DFT results

Within DFT (LDA), La2TiBiO6 (space group P4/mmm) is found to have a calculated density of 7.385 g/cc, an average nearest-neighbor distance of 2.141 Å, an a of 4.171 Å, a unit cell dimension c of 8.152 Å and a ⟨d⟩ from the Bi site to its 6 NNs of 2.134 Å.
Within GLLB-SC, GeSiO$_{4}$ (space group P2$_{1}$) (+0.5% uniaxial strain along [100]) is found to have a calculated E$_{gap}$ of 7.97 eV.
Within DFT-PBEsol, PtNiSi (space group Pm) is found to have a DOS within ~0.2 eV of E$_{F}$ of 0.231 states/eV per atom.
K$_{2}$BrI (space group P4/mmm) (+2.25% shear strain between [100] and [001]) was studied in DFT-PBE, where its E$_{strained}$ − E$_{unstrained}$ equals 0.091 meV/atom and its shear stress τ equals 0.035 GPa.
Within DFT-PBE, YSc$_{4}$GaN$_{6}$ (space group C2) (remark: doubtful) is found to have an electron effective mass m* of 0.30 mₑ.
Sr$_{2}$SnS$_{4}$ (space group Ama2) (-1.2% biaxial strain in the (010) plane) was studied in DFT-PBEsol (remark: doubtful), where its hole conductivity effective mass (directional harmonic mean) equals 0.741 mₑ.
TaTi$_{3}$Si$_{4}$ (space group Pmmm) was studied in revPBE+SOC, where its DOS within ~0.2 eV of E$_{F}$ equals 0.574 states/eV per atom.
Within rVV10, germanium(II) chloride (space group P$\bar{3}$m1) is found to have a compression modulus of 22 GPa.